Calculated properties

* ZrZn2Ge2 in Cmcm, (010)-oriented surface: DFT-r2SCAN work function 4.22 eV